Calculated properties

Q: What does PBE give for a (10-10)-oriented surface of CdSn2Te3 in P-3m1 (15.5 Å thin film)?
A: The average nearest-neighbour interatomic distance is 2.997 Å, the distance between the top and bottom atomic planes of the slab is 14.25 Å and the minimum distance between any two atoms is 2.864 Å.